crystal	space group	functional	remark	ΔE<sub>f</sub> [eV per atom]
tetragonal SnCaO<sub>2</sub>	P4mm, tetragonal	LDA	-	-2.26
orthorhombic SnTeO<sub>5</sub>	Amm2, orthorhombic	PBEsol	-	-1.08
tetragonal MoO<sub>2</sub>Se	P4/mmm, tetragonal	PBE	-	-1.23
monoclinic W<sub>3</sub>Zr<sub>4</sub>N<sub>7</sub>	C2/m, monoclinic	PET-MAD-S 1.6 (machine-learned potential)	-	-1.04
orthorhombic Pb<sub>2</sub>Cs<sub>2</sub>Cl<sub>3</sub>I<sub>3</sub>	Pmm2, orthorhombic	PBE	-	-1.32
trigonal Al<sub>2</sub>Ni<sub>9</sub>Ge	P-3m1, trigonal	WC	doubtful: it includes the strain energy of another functional's geometry	-0.40
orthorhombic Pb<sub>2</sub>MgS<sub>2</sub>Se	Imm2, orthorhombic	PBE	-	-0.77
trigonal InB<sub>2</sub>AlN<sub>4</sub>	P3m1, trigonal	PBE	-	-0.34